First-principles data

formula, case, method, remark, IR intensity per cell with the field normal to the surface [km/mol]
(2×1) reconstruction of clean Si(001), "band of the symmetric Si-H stretch of SiH2 bonded to C and Ge (one mode per cell) at the reacting site after the step SiH3CH3(g) → SiH2CH3* + H* (at neighbouring atoms of two dimers in one row (bare Si and bare Ge)), 2.4 nm² cell", rev-vdW-DF2, not checked against measurements; the product may have lower forms, 28
amorphous SiO2 surface with 4.1 OH groups per nm², "band of the antisymmetric deformation of CH3 bonded to Si (4 modes per cell) at the reacting site after the step O-H* + SiMe3Cl → O-SiMe2Cl* + CH4, 1.5 nm² cell", PBEsol, "not checked against measurements; one small patch, and a learned potential made the glass; the product may have lower forms", 9.5